Computed values

PBEsol on r²SCAN geometries gives germanium in an interstitial position in cubic hafnium carbide [Fm-3m] (remark: not checked against measurements; it pushes an atom of C off its site) a heat of solution of Ge from bulk germanium of 6.35 eV. r²SCAN predicts that an added Nb atom in a-ZrB2 (relaxed from the largest voids, mean over sites) (remark: not checked against measurements; a learned potential made the glass) has an incorporation energy with respect to bulk Nb of 0.22 eV. RPBE on r²SCAN geometries gives an yttrium atom occupying an aluminum lattice site in cubic purple plague [Fm-3m] (rich limits set by the pure elements or spontaneous vacancies, ignoring other compounds) (remark: not checked against measurements; may not be converged with the cell's size) a heat of solution of bulk yttrium at the Au-rich limit of -0.21 eV and a heat of solution of bulk yttrium at the Al-rich limit of 0.42 eV. PBE0-D3(BJ) on r²SCAN+rVV10 geometries gives one HCl molecule in a-SiO2 (normal density, bond-switching model) (at one cell's lowest site, centred 2.74 Å from the nearest atom of the undisturbed glass, closest contact H to O 1.74 Å) (remark: not checked against measurements; the glass is a bond-switching model) an energy of solution from the gas phase (negative if energetically favourable) of -0.35 eV. HSE06 on r²SCAN geometries gives an extra Sr atom in hydrogenated amorphous silicon carbide (SiC:H) with 42% H (charge 0, mean over cells' lowest sites) (remark: not checked against measurements; the glass is a bond-switching model) a solution energy with a gas-phase Sr atom as reference of -1.56 eV. r²SCAN gives a gold atom occupying a carbon lattice site in trigonal ditungsten carbide [P-31m] (the lowest of the inequivalent sites) (remark: not checked against measurements) an Au impurity formation energy, referenced to bulk Au and diamond of 6.00 eV. RPBE on r²SCAN geometries predicts that an iron atom occupying a nickel lattice site in orthorhombic dinickel silicide [Pnma] (the lowest of the inequivalent sites) (remark: not checked against measurements) has a solution energy of Fe relative to bulk Fe and bulk Ni of 0.45 eV. optB86b-vdW on r²SCAN geometries predicts that a rhenium atom occupying a tantalum lattice site in hexagonal tantalum nitride [P-6m2] (remark: not checked against measurements) has a solution energy of Re relative to bulk Re and bulk Ta of 3.24 eV. RPBE on r²SCAN geometries gives Y on Ru's site in Ru [P63/mmc] (remark: not checked against measurements) a heat of solution of Y from bulk yttrium of 1.30 eV. r²SCAN gives interstitial Ta in a-SiN:H with 20 at.% H (charge 0, mean over cells' lowest sites) (remark: not checked against measurements; the glass is a bond-switching model; the glass settled further in some cells) an incorporation energy with respect to bulk Ta of 1.73 eV and a solution energy with a gas-phase Ta atom as reference of -6.19 eV. r²SCAN+rVV10 gives one Ne atom in vitreous TiSi2O6 (at one cell's lowest site, centred 3.12 Å from the nearest atom of the undisturbed glass, closest contact Ne to O 3.12 Å) (remark: not checked against measurements; a learned potential made the glass) an energy of solution from the gas phase (negative if energetically favourable) of -0.15 eV and a zero-point energy correction to the solution energy of 0.01 eV. r²SCAN on r²SCAN+rVV10 geometries predicts that one Ne atom in vitreous SnO2 (at one cell's lowest site, centred 1.88 Å from the nearest atom of the undisturbed glass, closest contact Ne to O 2.38 Å) (remark: not checked against measurements; a learned potential made the glass) has an energy of solution from the gas phase (negative if energetically favourable) of 0.83 eV. r²SCAN+rVV10 on r²SCAN geometries predicts that an added Ir atom in a-AlN (charge +2, Fermi level at mid-gap, mean over cells' lowest sites) (remark: not checked against measurements; a learned potential made the glass; charge or spin leaves the guest in some cells) has an incorporation energy with respect to bulk Ir of 4.05 eV and a solution energy with a gas-phase Ir atom as reference of -3.52 eV. PBEsol on r²SCAN geometries gives an yttrium atom occupying a titanium lattice site in hexagonal AlTi2N [P6_3/mmc] (remark: not checked against measurements) a solution energy of Y relative to bulk Y and bulk Ti of 1.69 eV. HSE06 on r²SCAN geometries predicts that an interstitial Ni atom in borosilicate glass with a B:Si ratio of 4:15 (charge 0, mean over cells' lowest sites) (remark: not checked against measurements; the glass is a bond-switching model) has a solution energy with a gas-phase Ni atom as reference of -0.50 eV. r²SCAN predicts that a cobalt atom occupying a silicon lattice site in orthorhombic rhodium silicide [Pnma] (rich limits set by the pure elements or spontaneous vacancies, ignoring other compounds) (remark: not checked against measurements) has a heat of solution of bulk cobalt at the Rh-rich limit of 1.06 eV and a heat of solution of bulk cobalt at the Si-rich limit of 2.75 eV. PBEsol on r²SCAN geometries gives a manganese atom occupying a titanium lattice site in orthorhombic titanium disilicide [Cmcm] (remark: not checked against measurements) a solution energy of Mn relative to bulk Mn and bulk Ti of 2.09 eV. r²SCAN gives an added Ni atom in a-MgSiO3 (charge +3, Fermi level at mid-gap, mean over cells' lowest sites) (remark: not checked against measurements; a learned potential made the glass; charge or spin leaves the guest in some cells; the glass settled further in some cells) an incorporation energy with respect to bulk Ni of 4.93 eV and a solution energy with a gas-phase Ni atom as reference of 0.34 eV. RPBE on r²SCAN geometries gives a rhenium atom occupying a titanium lattice site in hexagonal titanium diboride [P6/mmm] (remark: not checked against measurements; may not be converged with the cell's size) a solution energy of Re relative to bulk Re and bulk Ti of 3.04 eV. RPBE on r²SCAN geometries gives a tungsten atom occupying a silicon lattice site in orthorhombic titanium monosilicide [Pnma] (rich limits set by the pure elements or spontaneous vacancies, ignoring other compounds) (remark: not checked against measurements) a heat of solution of bulk tungsten at the Ti-rich limit of 1.62 eV and a heat of solution of bulk tungsten at the Si-rich limit of 3.10 eV. rev-vdW-DF2 on r²SCAN+rVV10 geometries predicts that one H2 molecule in amorphous Ta3N5 (at one cell's lowest site, centred 2.44 Å from the nearest atom of the undisturbed glass, closest contact H to N 2.24 Å) (remark: not checked against measurements; a learned potential made the glass; for the intact gas, which may also react with the glass) has an energy of solution from the gas phase (negative if energetically favourable) of -0.08 eV. r²SCAN predicts that a zirconium atom occupying a niobium lattice site in tetragonal niobium trialuminide [I4/mmm] (remark: not checked against measurements) has a solution energy of Zr relative to bulk Zr and bulk Nb of 0.15 eV. optB86b-vdW on r²SCAN geometries gives a palladium atom occupying a molybdenum lattice site in hexagonal molybdenum phosphide [P-6m2] (remark: not checked against measurements) a solution energy of Pd relative to bulk Pd and bulk Mo of 1.69 eV. r²SCAN+rVV10 on rescaled r²SCAN geometries predicts that P at a vacancy trap on the Nb sublattice of hexagonal niobium disilicide [P6_222] (P next to 4 Nb and 9 Si, host Si displaced off the lattice sites, including the vacancy's formation, P taken from PH3 with release of H2, removed Nb referred to the pure element) (remark: not checked against measurements) has a solution energy E_sol excluding zero-point energy of 4.51 eV and a solution energy including r2SCAN zero-point energy of 4.32 eV. PBEsol on r²SCAN geometries gives a nickel atom occupying a molybdenum lattice site in cubic AlMo3 [Pm-3n] (rich limits set by the pure elements or spontaneous vacancies, ignoring other compounds) (remark: not checked against measurements) a heat of solution of bulk nickel at the Mo-rich limit of 1.15 eV and a heat of solution of bulk nickel at the Al-rich limit of 0.83 eV. PBEsol on r²SCAN geometries gives palladium in an interstitial position in tetragonal molybdenum disilicide [I4/mmm] (remark: not checked against measurements; may not be converged with the cell's size) a heat of solution of Pd from bulk palladium of 4.02 eV. PBEsol on r²SCAN geometries predicts that an extra Cu atom in amorphous Ta2N (relaxed from the largest voids, mean over sites) (remark: not checked against measurements; a learned potential made the glass; an estimate, as the glass settled further at some sites) has an incorporation energy with respect to bulk Cu of 0.11 eV. DD-PBE0 on r²SCAN geometries predicts that an added La atom in a-WO3 (charge +3, Fermi level at mid-gap, mean over cells' lowest sites) (remark: not checked against measurements; a learned potential made the glass; the glass settled further in some cells) has a solution energy with a gas-phase La atom as reference of -16.07 eV. r²SCAN+rVV10 on rescaled r²SCAN geometries gives Br trapped at a vacancy of Si in VSi2 [P6222] (Br next to 5 V and 9 Si, including the vacancy's formation, Br taken from Br2 gas, removed Si referred to the pure element) (remark: not checked against measurements) a solution energy E_sol excluding zero-point energy of 3.34 eV and a solution energy including r2SCAN zero-point energy of 3.37 eV. PBEsol on r²SCAN geometries predicts that an added tungsten atom in amorphous SiO2 of normal density made by bond switching (charge +3, Fermi level at mid-gap, mean over cells' lowest sites) (remark: not checked against measurements; the glass is a bond-switching model) has an incorporation energy with respect to bulk W of 9.92 eV and a solution energy with a gas-phase W atom as reference of 0.77 eV. RPBE on r²SCAN geometries gives a scandium atom occupying a silicon lattice site in hexagonal palladium silicide [P-62m] (the lowest of the inequivalent sites, rich limits set by the pure elements or spontaneous vacancies, ignoring other compounds) (remark: not checked against measurements) a heat of solution of bulk scandium at the Pd-rich limit of -2.26 eV and a heat of solution of bulk scandium at the Si-rich limit of -0.28 eV. PBEsol on rescaled r²SCAN geometries gives Cl trapped at a vacancy of Mo in Mo2C [Pbcn] (Cl next to 3 Mo and 4 C, host C displaced off the lattice sites, including the vacancy's formation, Cl taken from Cl2 gas, removed Mo referred to the pure element) (remark: not checked against measurements) a solution energy E_sol excluding zero-point energy of 3.56 eV and a solution energy including r2SCAN zero-point energy of 3.60 eV.